Compound	Case	Theory	Remark	Mean phonon-defect scattering rate from the force-constant change alone (2 THz) [ns⁻¹]	Mean phonon-defect scattering rate from the force-constant change alone (3 THz) [ns⁻¹]	Mean phonon-defect scattering rate from the force-constant change alone (4 THz) [ns⁻¹]	Mean phonon-defect scattering rate from the force-constant change alone (6 THz) [ns⁻¹]	Mean phonon-defect scattering rate from the force-constant change alone (8 THz) [ns⁻¹]	Mean phonon-defect scattering rate from the force-constant change alone (12 THz) [ns⁻¹]
3C-silicon carbide	substitutional tungsten on the carbon site, charge +2, W relaxed off the site, no free-carrier scattering, 1e20 defects/cm³	PBEsol (partly with r²SCAN force constants) + T-matrix and Boltzmann transport	the same calculation in r2SCAN missed its lab check on dopants that give free carriers; the defect's scattering is probably a little low; from a small supercell, whose images affect the defect strongly	0.34	2.1	9.2	190	180	140